DFT results

crystal, space group, functional, shear elastic modulus [GPa], E-modulus [GPa]
Y₅Zn₂Bi, "I4/mcm, no. 140", DFT (r2SCAN), 32, 82